Computed values

Y3PdZn2 [P4/mmm], (110) face, thickness t = 9.9 Å | DFT (LDA) (remark: doubtful: it includes the strain energy of another functional's geometry) | specific surface energy: 1.25 J/m²